Computed values

According to r2SCAN, Ba₅Nb₄O₁₅ in P3̄m1, trigonal has a K0 of 122 GPa.
According to r2SCAN+rVV10, C12H12CdO6 in C2221 has a K0 of 18 GPa.
According to r2SCAN, Ca₃Ga₅ in Cmcm, orthorhombic has a K0 of 53 GPa.
According to r2SCAN+rVV10, CuAlSnSe₄ in I4̄, tetragonal has a K0 of 42 GPa.
According to r2SCAN, Ta₉VO₂₅ in I4̄, tetragonal has a K0 of 186 GPa.
At the r2SCAN level, Hf₂Zr₃TiN₆ in C2/m, monoclinic shows a K0 of 268 GPa.
At the r2SCAN level, CoMo₂S₄ in C2/c, monoclinic shows a K0 of 103 GPa.
According to r2SCAN, Sc₂AuZn₃ in Pmm2, orthorhombic has a K0 of 95 GPa.
At the r2SCAN level, TaNb₂Pd in Cmmm, orthorhombic shows a K0 of 194 GPa.
At the r2SCAN level, Y₃Cu₂Al₉ in Immm, orthorhombic shows a K0 of 89 GPa.
At the r2SCAN level, ScHf₂Pd₄Si₄ in Immm, orthorhombic shows a K0 of 168 GPa.
At the r2SCAN+rVV10 level, Ag₂InSnS₄ in Pmn2₁, orthorhombic shows a K0 of 52 GPa.
According to r2SCAN+rVV10, C₁₂H₈CaN₂O₆ in P2₁/c, monoclinic has a K0 of 26 GPa.
According to r2SCAN, LaPt2Sn2 in P21/m has a K0 of 116 GPa.
At the r2SCAN+rVV10 level, CdGa₄Sb₄Se in R3m, rhombohedral shows a K0 of 55 GPa.
At the r2SCAN level, KBiCu₂S₃ in P1̄, triclinic shows a K0 of 34 GPa.